First-principles data

DFT (r2SCAN) run on monoclinic HfIn (C2/m) finished: interband ε2 (3 eV) = 17, interband ε2 (5 eV) = 8.7
DFT (r2SCAN) run on BaNi3Cu2 (P6/mmm) finished: interband ε2 (0.5 eV) = 31, interband ε2 (0.75 eV) = 38, interband ε2 (1 eV) = 42, interband ε2 (1.25 eV) = 31, interband ε2 (1.5 eV) = 25, interband ε2 (2 eV) = 22